Simulation summary

At the r²SCAN level, the (10-10) surface of Zr5ZnSb3 (space group P63/mcm) (ending in Sb over Zr) shows an azimuthally averaged tensile surface stress of 2.5 N/m.
At the r²SCAN level, the SrFe2P2(103) surface (space group I4/mmm) (outermost layer Fe, subsurface P) shows an azimuthally averaged tensile surface stress of 0.5 N/m.
According to r²SCAN, the TiPtAl(10-10) surface (space group P6_3/mmc) (outermost layer PtAl, subsurface 2 Ti) has an azimuthally averaged tensile surface stress of 4.1 N/m.
At the r2SCAN+U level, the NaFe(SO4)F·2H2O(001) surface (space group P2_1/m) (outermost layer O, subsurface O and 2 H) shows an azimuthally averaged tensile surface stress of 0.1 N/m.
At the r²SCAN level, the (101) surface of BaCo2Ge2 (space group I4/mmm) (ending in half a plane of Ba over Co) shows an azimuthally averaged tensile surface stress of 0.0 N/m.
At the r²SCAN level, a (210) slab of gersdorffite (nickel sulfarsenide) (space group P2_13) (outermost layer 2 As, subsurface 2 Ni) shows an azimuthally averaged tensile surface stress of 1.0 N/m.
According to r²SCAN, the (110) surface of fcc La (space group Fm-3m) (ending in La over La) has an azimuthally averaged tensile surface stress of 1.0 N/m.
At the r²SCAN level, the Ti2In2N(0001) surface (space group R-3m) (outermost layer In, subsurface Ti) shows an azimuthally averaged tensile surface stress of 2.7 N/m.
According to r²SCAN, the HoSe2(111) surface (space group P4/nmm) (outermost layer Ho, subsurface Se) has an azimuthally averaged tensile surface stress of 1.6 N/m.
According to r²SCAN, the antiperovskite Ca3PbO(100) surface (outermost layer a half layer of Ca2O, subsurface CaPb) (remark: The ionisation energy lies outside the usual range, so it may be wrong) has an azimuthally averaged tensile surface stress of 0.4 N/m.
According to r²SCAN, the (101) surface of SrCa2Zn4 (space group Immm) (ending in half a plane of Sr over Ca) has an azimuthally averaged tensile surface stress of 0.5 N/m.
According to r²SCAN, the (111) surface of Dy3SnC (space group Pm-3m) (ending in half a plane of C over Dy3Sn) has an azimuthally averaged tensile surface stress of 0.9 N/m.
According to r²SCAN, the Sr2AgAuO4(010) surface (space group C2/m) (outermost layer a half layer of Sr, subsurface O) has an azimuthally averaged tensile surface stress of -0.1 N/m.
According to r²SCAN, a (01-12) slab of plutonium monosulfide (PuS) (space group R-3m) (outermost layer PuS, subsurface PuS) has an azimuthally averaged tensile surface stress of 0.3 N/m.
At the r²SCAN level, the NbSiAs(100) surface (space group P4/nmm) (outermost layer a half layer of NbSiAs, subsurface NbSiAs) shows an azimuthally averaged tensile surface stress of 1.4 N/m.
At the r2SCAN+U level, a (010) slab of Na2VO(P2O7) (space group P2_1/c) (outermost layer Na, subsurface O and O) shows an azimuthally averaged tensile surface stress of 0.1 N/m.
According to r²SCAN, the (10-10) surface of Mo15S19 (space group P63/m) (ending in S (out of MoS) over 2 S, 2 Mo (out of 3 Mo), Mo (out of 3 Mo), 2 S, Mo (out of MoS) and 2 S) has an azimuthally averaged tensile surface stress of 0.1 N/m.
At the r²SCAN level, the TbNi4Au(110) surface (space group F-43m) (outermost layer a half layer of Ni, subsurface TbNi2Au) shows an azimuthally averaged tensile surface stress of 1.7 N/m.
At the r²SCAN level, the (100) surface of Ca5In2N4 (space group Cmce) (ending in Ca5In2N4 over Ca5In2N4) shows an azimuthally averaged tensile surface stress of 1.2 N/m.
At the r²SCAN level, the Ba3Bi2TeO9(10-10) surface (space group P-3c1) (outermost layer O, subsurface BaBi) shows an azimuthally averaged tensile surface stress of 0.7 N/m.
At the r²SCAN level, the V3C2(10-10) surface (space group R-3c) (outermost layer V3C2, subsurface V3C2) shows an azimuthally averaged tensile surface stress of 0.4 N/m.
According to r²SCAN, the Ba3BiO6(10-1) surface (space group P2_1/c) (outermost layer O, subsurface O and O) has an azimuthally averaged tensile surface stress of 0.1 N/m.
At the r²SCAN level, the rock salt yttrium mononitride(210) surface (outermost layer YN, subsurface YN) shows an azimuthally averaged tensile surface stress of 0.6 N/m.
According to r2SCAN+rVV10, the Cd4ZnSe5(11-20) surface (space group R3m) (outermost layer Cd4ZnSe5, subsurface Cd4ZnSe5) has an azimuthally averaged tensile surface stress of 0.4 N/m.